Sb2S3, two-dimensional structure, -0.5% equibiaxial in-plane strain; PBEsol+D3 (remark: without LO-TO splitting); ω_max(Γ): 299 cm^-1
Na2SnBr3I3 (#42); DFT (PBE) (remark: without LO-TO splitting); ω_max(Γ): 205 cm^-1
B2 MgTl (#221), (001) biaxial strain, ε∥ = +1.5%, ε⊥ = 0; PET-MAD-S 1.6 (machine-learned potential) (remark: without LO-TO splitting); ω_max(Γ): 138 cm^-1
FePt2Li (#123); DFT (PBEsol) (remark: not the ground state; without LO-TO splitting); ω_max(Γ): 438 cm^-1
CaHfH6 (#166); PET-OMat-S (machine-learned potential) (remark: without LO-TO splitting); ω_max(Γ): 1370 cm^-1
LiCaP (#189), (0001) biaxial strain, ε∥ = +2%, ε⊥ = 0; DFT (PBEsol) (remark: without LO-TO splitting); ω_max(Γ): 380 cm^-1
LaYO3 (#156), +2% uniaxial strain parallel to [11-20]; DFT (PBEsol) (remark: without LO-TO splitting); ω_max(Γ): 493 cm^-1
GeTi2O6 (C222); rigid-ion Morse (force field) (remark: without LO-TO splitting); ω_max(Γ): 1006 cm^-1
ordered W0.5Mo0.5 (#67), +1% isotropic strain within the (010) plane; MACE-MPA-0 (machine-learned potential) (remark: without LO-TO splitting); ω_max(Γ): 222 cm^-1
TiTa (Cmmm), +1.2% uniaxial strain along [100]; DFT (PBE) (remark: without LO-TO splitting); ω_max(Γ): 174 cm^-1
LiZrS2 (#160); PET-OMat-S (machine-learned potential) (remark: without LO-TO splitting); ω_max(Γ): 338 cm^-1
GaB3SbN3 (R3m); PET-OMat-S (machine-learned potential) (remark: without LO-TO splitting); ω_max(Γ): 1250 cm^-1
ordered Sc0.75In0.25N (#123), +2% strain along [100], no Poisson relaxation; DFT (PBEsol) (remark: without LO-TO splitting); ω_max(Γ): 609 cm^-1
W4C3 (R-3m); MACE-MPA-0 (machine-learned potential) (remark: without LO-TO splitting); ω_max(Γ): 506 cm^-1
Al4As3Sb (Pmm2); PET-OMat-S (machine-learned potential) (remark: without LO-TO splitting); ω_max(Γ): 365 cm^-1
Tl2AuCuO2 (C2/m); DFT (PBEsol) (remark: without LO-TO splitting); ω_max(Γ): 623 cm^-1